DFT results

With transition-state theory on optB88-vdW//r²SCAN+rVV10 (no better than guessing on published processes), we obtain for the initial uptake of tricarbonyl(trimethylenemethane)ruthenium with no inhibitor on bare Ru(0001) versus α-cristobalite SiO2(101) with 4.9 Cl per nm² (precursor at 10 Pa) (remark: r2SCAN+rVV10 missed its lab check on sticking probabilities; first steps on ideal surfaces, not a film's selectivity; this approach missed its lab check on selectivity; uptake on Ru(0001) may be too high) a log10 of the uptake rate on Ru(0001) over that on chlorinated cristobalite (150 °C) of 17.6, a log10 of the uptake rate on Ru(0001) over that on chlorinated cristobalite (250 °C) of 14.8 and a log10 of the uptake rate on Ru(0001) over that on chlorinated cristobalite (350 °C) of 12.9.